Simulation summary

* NbC (Fm-3m), in tension along [111], other stresses relaxed: RPBE (remark: the same calculation in r2SCAN missed its lab check; in r2SCAN an instability sets in before the peak) ideal tensile strength (first peak of the true stress) 73.0 GPa
* ZrN (zirconium(III) nitride) (Fm3̄m, cubic), under uniaxial tension along [110], all other stress components relaxed: RPBE (remark: the same calculation in r2SCAN missed its lab check; in r2SCAN an instability sets in before the peak) ideal tensile strength (first peak of the true stress) 40.5 GPa
* Σ35 (513)[11-2] symmetric tilt grain boundary in fcc Cu, uniaxial tensile strain along the GB normal, no Poisson contraction, 0 K, 40-site bicrystal, narrowest width 4.4 Å, GB separation 12 Å, cutoff energy 450 eV: RPBE (remark: not checked against measurements; a rearranged structure's, as its atoms slid first; usually a few % past an instability) ideal tensile strength (the highest normal stress) 14.0 GPa
* GaP (P63mc), wurtzite structure, in tension along [0001], other stresses relaxed: r2SCAN (remark: this method missed its lab check) ideal tensile strength (first peak of the true stress) 16.4 GPa, ratio of the ideal strength to the Young's modulus 0.088
* TiAl (titanium monoaluminide) (P4/mmm, tetragonal), L1₀, uniaxial tension along [100], other stresses relaxed: PBEsol (remark: the same calculation in r2SCAN missed its lab check; in r2SCAN an instability sets in before the peak) ideal tensile strength (first peak of the true stress) 18.0 GPa
* Ni3Al (Pm-3m), L12 structure, in tension along [110], other stresses relaxed: r2SCAN (remark: the same calculation in PBEsol missed its lab check) ideal tensile strength (first peak of the true stress) 12.1 GPa
* SiC (P63mc), wurtzite structure, in tension along [2-1-10], other stresses relaxed: RPBE (remark: the same calculation in r2SCAN missed its lab check) ideal tensile strength (first peak of the true stress) 55.4 GPa